Computed values

With r²SCAN+rVV10, we obtain for Mo(CO)6 adsorbed on a full inhibitor layer of pyridine (bound by pyridine → C5H4N* + ½ H2; 4.5 per nm²), less one molecule per cell, on clean (100)-oriented TiN surface (1.78 nm² cell) (remark: not checked against measurements; its electronic state is in doubt) an adsorption energy for molecular (undissociated) adsorption, negative if favourable of -0.52 eV.

Calculations on the reaction O-H* + Hf(NMe2)4 → O-Hf(NMe2)3* + HNMe2 (Hf(NMe2)4 = tetrakis(dimethylamido)hafnium) at a full inhibitor layer of FC6H4NH2 (bound by FC6H4NH2 + OH* → C6H5NF* + H2O; 3.3 per nm²), less one molecule per cell, on OH-terminated amorphous HfO2 (6.7 OH nm⁻²) (1.19 nm² cell, gas at 10 Pa) with transition-state theory on optB88-vdW//r²SCAN+rVV10 (remark: not checked against measurements; one patch of a glass that a learned potential made; with estimated vibrations) yield an E_a(from adsorbed state, 250 °C) in the Arrhenius rate law of 0.64 eV, a base-10 logarithm of the unimolecular rate constant from the adsorbed state in s⁻¹ at 250 °C of 3.0, a log10(k_rev/s⁻¹) at 250 °C of 6.8 and a lg of the reactive collision probability at the surface at 250 °C of -3.6.

With r²SCAN+rVV10, we obtain for WF6 adsorbed on a full inhibitor layer of acetylacetone (enol) (bound by Hacac → C5H7O2* + ½ H2; 2.7 per nm²) on clean tungsten (110) surface (1.48 nm² cell) (remark: the adsorbed precursor is ionized, so this holds only at about one per cell) a minimum F(molecule)–H(inhibitor) distance of 2.18 Å, a height of the precursor W atom above the topmost heavy atom of the undisturbed layer of 2.7 Å and a net Bader charge of the adsorbed molecule of -0.50 e.

With transition-state theory on rev-vdW-DF2//r²SCAN+rVV10, we obtain for bis(cyclopentadienyl)cobalt adsorbed on a full inhibitor layer of bis(dimethylamino)dimethylsilane (bound by SiMe2(NMe2)2 → SiC6H17N2* + ½ H2; 1.9 per nm²), less one molecule per cell, on clean ruthenium (0001) surface (1.57 nm² cell, gas at 10 Pa) (remark: not checked against measurements; with estimated vibrations) a log10 of the equilibrium site occupancy (fraction of sites) by the intact molecule at 250 °C, neglecting reactions of -2.7.

Calculations on the reaction [C2H3O2]* + Mo(MeCp)(CO)2(NO) → [C2H3O2]Mo(MeCp)(CO)(NO)* + CO (Mo(MeCp)(CO)2(NO) = dicarbonyl(methylcyclopentadienyl)(nitrosyl)molybdenum) at a full inhibitor layer of acetic acid (bound by AcOH + OH* → C2H3O2* + H2O; 3.4 per nm²) on OH-terminated amorphous SiO2 (4.1 OH nm⁻²) (1.45 nm² cell, gas at 10 Pa) with transition-state theory on ωB97M-V//r²SCAN+rVV10 (remark: not checked against measurements; from a constrained structure, not a true saddle; one patch of a glass that a learned potential made; the slab has a lower form; with estimated vibrations) yield an E_a(from adsorbed state, 250 °C) in the Arrhenius rate law of 1.28 eV, a base-10 logarithm of the unimolecular rate constant from the adsorbed state in s⁻¹ at 250 °C of 0.5, a log10(k_rev/s⁻¹) at 250 °C of 11.4 and a lg of the reactive collision probability at the surface at 250 °C of -10.8.

Calculations on the reaction Cu(hfac)2 → Cu(hfac)* + hfac* (Cu(hfac)2 = bis(hexafluoroacetylacetonato)copper) at a full inhibitor layer of aniline (bound by aniline → C6H6N* + ½ H2; 5.4 per nm²), less one molecule per cell, on clean copper (111) surface (1.48 nm² cell) with r²SCAN+rVV10 (remark: not checked against measurements; a lower path may exist; crowded by its periodic images; from a constrained structure, not a true saddle; other bonds change too) yield an activation energy from the adsorbed state of 5.26 eV.

Calculations on the reaction C2H5O* + H2 → EtOH + H* at a full inhibitor layer of ethanol (bound by EtOH + OH* → C2H5O* + H2O; 3.4 per nm²) on amorphous WO3 with 4.1 OH/nm² (model of the native oxide on W) (1.46 nm² cell, gas at 10 Pa) with transition-state theory on r²SCAN+rVV10 (remark: this method missed its lab check on layers' densities and losses; one patch of a glass that a learned potential made) yield an E_a(from adsorbed state, 250 °C) in the Arrhenius rate law of 1.98 eV, a log10 of the pre-exponential factor for the reaction from the adsorbed state in s⁻¹ at 250 °C of 10.3, a base-10 logarithm of the unimolecular rate constant from the adsorbed state in s⁻¹ at 250 °C of -8.8, a log10(k_rev/s⁻¹) at 250 °C of 6.1 and a lg of the reactive collision probability at the surface at 250 °C of -21.4.

Calculations on Mo(CO)6 adsorbed on a full inhibitor layer of (dimethylamino)dimethyl(octyl)silane (bound by SiMe2(nOct)(NMe2) → SiC12H28N* + ½ H2; 2.6 per nm²) on clean molybdenum (110) surface (1.54 nm² cell) with transition-state theory on rev-vdW-DF2//r²SCAN+rVV10 (remark: not checked against measurements; with estimated vibrations) yield an Arrhenius E_des for intact molecular desorption at 250 °C of 0.37 eV, a log10 of the rate constant for non-dissociative desorption in s⁻¹ at 150 °C of 12.0 and a log10 of the rate constant for non-dissociative desorption in s⁻¹ at 250 °C of 12.9.

Calculations on tetrakis(dimethylamido)hafnium adsorbed on a full inhibitor layer of (3-aminopropyl)triethoxysilane (bound by APTES → SiC9H22NO3* + H*; 1.7 per nm²), less one molecule per cell, on amorphous Si3N4 with 4.3×10¹⁴ cm⁻² NH2 and 4.3×10¹⁴ cm⁻² NH (1.16 nm² cell, gas at 10 Pa) with transition-state theory on r²SCAN+rVV10 (remark: not checked against measurements; one patch of a glass that a learned potential made; the slab has a lower form; with estimated vibrations) yield a log10 of the equilibrium site occupancy (fraction of sites) by the intact molecule at 250 °C, neglecting reactions of -11.2.

With rev-vdW-DF2//r²SCAN+rVV10, we obtain for the reaction Ru(tmm)(CO)3 → C7H5O3Ru* + H* (by C-H scission; Ru(tmm)(CO)3 = tricarbonyl(trimethylenemethane)ruthenium) on clean (100)-oriented TiC surface (1.21 nm² cell) (remark: not checked against measurements) a reaction energy to the adsorbed products relative to the separated reactants (annealed surface) of -0.15 eV.